Calculated properties

## clean (110) surface of tungsten, reaction MoO2Br2 → MoO2Br* + Br* at a full inhibitor layer of bis(dimethylamino)dimethylsilane (bound by SiMe2(NMe2)2 → SiC4H12N* + C2H6N*; 1.3 per nm²), less one molecule per cell,, 1.48 nm² cell
r2SCAN+rVV10 results
remark: an unconfirmed saddle; other bonds change too
atoms-in-molecules (AIM) charge of the reacting W atom at the transition state: 0.00 e
atoms-in-molecules (AIM) charge of the reacting Mo atom at the transition state: 1.47 e
atoms-in-molecules (AIM) charge of the reacting Br atom at the transition state: -0.54 e

## amorphous SiO₂ film surface with an areal OH density of 4.1/nm², reaction [C4H12NSi]* + Mo(MeCp)(CO)2(NO) → [C4H12NSi]Mo(MeCp)(CO)(NO)* + CO (Mo(MeCp)(CO)2(NO) = dicarbonyl(methylcyclopentadienyl)(nitrosyl)molybdenum) at a full inhibitor layer of bis(dimethylamino)dimethylsilane (bound by SiMe2(NMe2)2 + H* → SiC4H12N* + C2H7N; 2.1 per nm²), 1.45 nm² cell
HSE06-D3(BJ)//r2SCAN+rVV10 results
remark: not checked against measurements; an unconfirmed saddle; one patch of a glass that a learned potential made; the slab has a lower form
transition-state energy relative to the separated reactants: 1.21 eV
activation barrier from the adsorbed state: 2.03 eV

## clean (100)-oriented TiN surface, reaction RuO4 → RuO3* + O* at a full inhibitor layer of 2,2,6,6-tetramethyl-3,5-heptanedione (enol) (bound by Hthd → C11H19O2* + ½ H2; 1.7 per nm²), less one molecule per cell,, 1.78 nm² cell, gas at 10 Pa
transition-state theory on r2SCAN+rVV10 results
remark: not checked against measurements; from a constrained structure, not a true saddle; its electronic state is in doubt; other bonds change too; with estimated vibrations
log kb (base 10, backward reaction, s⁻¹) at 250 °C: -2.0
log10 of the reactive uptake coefficient at 250 °C: 0.0

## amorphous HfO₂ film surface with an areal OH density of 6.7/nm², reaction [C4H9S]* + HfCpCl3 → Cl* + [C4H9S]Hf(C5H5)Cl2 (HfCpCl3 = trichloro(cyclopentadienyl)hafnium) at a full inhibitor layer of butanethiol (bound by BuSH + OH* → C4H9S* + H2O; 3.3 per nm²), 1.19 nm² cell
optB88-vdW//r2SCAN+rVV10 results
remark: not checked against measurements; one patch of a glass that a learned potential made
reaction energy between isolated reactants and isolated products: 0.29 eV

## clean (0001) surface of ruthenium, reaction HfCp2Me2 → C12H15Hf* + H* (by C-H scission; HfCp2Me2 = bis(cyclopentadienyl)dimethylhafnium) at a full inhibitor layer of butanal (bound by butanal → C4H7O* + ½ H2; 3.8 per nm²), less one molecule per cell,, 1.57 nm² cell
r2SCAN+rVV10 results
remark: not checked against measurements; an unconfirmed saddle
transition-state energy relative to the separated reactants: -0.70 eV
activation barrier from the adsorbed state: 0.31 eV
ΔETS = ETS(with inhibitor) − ETS(without inhibitor), best site on each surface: 0.68 eV